{"formula": "Cs2SiH6", "sg": "Fm-3m", "case": "(1 1 0)-oriented surface, 5.9 Å film", "xc": "HISS+SOC", "theoretical smallest direct gap [eV]": 3.677}
{"formula": "Bi3SbGa2Te9", "sg": "Cm", "xc": "HSE", "theoretical smallest direct gap [eV]": 0.830}
{"formula": "ZrPtSSe3", "sg": "Cm", "case": "ultrathin sheet, 1 layer", "xc": "MS-PBEl", "theoretical smallest direct gap [eV]": 1.074}
{"formula": "AlOCl", "sg": "Pca2_1", "case": "ultrathin sheet, 1 layer", "xc": "HSE06+D3", "theoretical smallest direct gap [eV]": 5.896}
{"formula": "HgZnS2", "case": "(11-20) film, about 8 Å thick (on the ordered crystal's own axes), with Se for the outermost S", "xc": "HSE", "theoretical smallest direct gap [eV]": 2.375}
{"formula": "HgZn3STe3", "sg": "Amm2", "case": "(010) surface, 17.0 Å film", "xc": "HISS", "theoretical smallest direct gap [eV]": 1.304}
{"formula": "Ag2HgBr4", "sg": "I-42m", "xc": "r2SCAN+SOC", "theoretical smallest direct gap [eV]": 1.403}
{"formula": "Mg2Pb2SnS5", "sg": "R3m", "case": "(11-20)-oriented surface, 5.9 Å film", "xc": "r²SCAN", "theoretical smallest direct gap [eV]": 1.024}
{"formula": "Cs3H2F", "sg": "I4/mmm", "case": "(110) surface, 6.1 Å film", "xc": "GGA-PBEsol", "theoretical smallest direct gap [eV]": 2.852}
{"formula": "HgZn4S2Te3", "sg": "Cm", "case": "(010) surface, 8.3 Å film", "xc": "HSE", "theoretical smallest direct gap [eV]": 2.451}
{"formula": "K3F2Br", "sg": "Immm", "case": "(100) surface, 8.5 Å film", "xc": "r²SCAN", "theoretical smallest direct gap [eV]": 4.530}
{"formula": "SrHN", "sg": "I4mm", "case": "(1 1 0)-oriented surface, 7.9 Å film", "xc": "HSE", "remark": "doubtful: the cell's symmetry or starting geometry may have kept it from a lower structure", "theoretical smallest direct gap [eV]": 1.618}
{"formula": "ZnSb2", "sg": "P2_1/c", "case": "(1 0 0)-oriented surface, 9.8 Å film", "xc": "HSE", "theoretical smallest direct gap [eV]": 1.264}
{"formula": "Ca2Nb2O7", "sg": "C2/m", "case": "(110) surface, 10.9 Å film", "xc": "vdW-DF3-opt1", "theoretical smallest direct gap [eV]": 3.975}
{"formula": "ordered Ga0.2Al0.8N", "sg": "I-4", "xc": "r²SCAN", "theoretical smallest direct gap [eV]": 4.265}
{"formula": "Hf2ZrSnS8", "sg": "Pm", "case": "sheet, 1 layer", "xc": "rev-vdW-DF2", "theoretical smallest direct gap [eV]": 1.378}
{"formula": "ordered Cd0.25Zn0.75Se0.5Te0.5", "sg": "P3m1", "case": "(11-20)-oriented surface, 8.4 Å film", "xc": "HISS", "theoretical smallest direct gap [eV]": 2.867}
{"formula": "MgCdZnS3", "sg": "P6_3mc", "xc": "HSE03", "theoretical smallest direct gap [eV]": 2.616}
{"formula": "SrIn2I4", "sg": "C2/m", "xc": "HSE", "theoretical smallest direct gap [eV]": 3.248}
{"formula": "NaO", "sg": "Cmce", "xc": "N12-SX", "theoretical smallest direct gap [eV]": 4.878}
{"formula": "MgTi3O6", "sg": "R-3", "xc": "HSE", "theoretical smallest direct gap [eV]": 1.502, "hole mass (harmonic mean over directions) [m_e]": 2.364}
{"formula": "HfGeO4", "sg": "P4/nbm", "case": "(1 0 0)-oriented surface, 7.6 Å film", "xc": "HSE", "theoretical smallest direct gap [eV]": 5.465}
{"formula": "InSb3S6", "sg": "Cmc2_1", "case": "ultrathin sheet, 1 layer", "xc": "HSE06+D3", "theoretical smallest direct gap [eV]": 2.259}
{"formula": "ordered Ba0.25Sr0.75S", "sg": "P4/mmm", "case": "(1 1 0)-oriented surface, 15.2 Å film", "xc": "PBEsol+D3(BJ)", "theoretical smallest direct gap [eV]": 2.283}
{"formula": "ordered YSc0.5Ga0.5N2", "sg": "C2/m", "case": "(0 1 0)-oriented surface, 6.5 Å film", "xc": "HSE", "theoretical smallest direct gap [eV]": 2.038}
{"formula": "KHgSe", "sg": "C2/m", "xc": "rSCAN", "theoretical smallest direct gap [eV]": 1.018}
{"formula": "ScBi2S4Cl", "sg": "C2/m", "case": "(010) surface, 7.8 Å film", "xc": "GGA-PBEsol", "theoretical smallest direct gap [eV]": 1.839}
{"formula": "Pb3CdSSe3", "sg": "Cm", "case": "(0 1 0)-oriented surface, 4.2 Å film", "xc": "GGA-PBEsol", "theoretical smallest direct gap [eV]": 1.882}
{"formula": "Ga2BAs2Sb", "sg": "Imm2", "case": "(1 0 0)-oriented surface, 7.8 Å film", "xc": "HSE", "theoretical smallest direct gap [eV]": 1.202}
{"formula": "TlO3Cl", "sg": "R3m", "xc": "GW (G0W0@r2SCAN)", "theoretical smallest direct gap [eV]": 6.529}
{"formula": "InAlO3", "sg": "Pnma", "xc": "HISS+SOC", "theoretical smallest direct gap [eV]": 5.251}
{"formula": "Ag2HgGeSSe3", "sg": "Cm", "case": "(0 1 0)-oriented surface, 12.4 Å film", "xc": "GGA-PBEsol", "theoretical smallest direct gap [eV]": 0.723}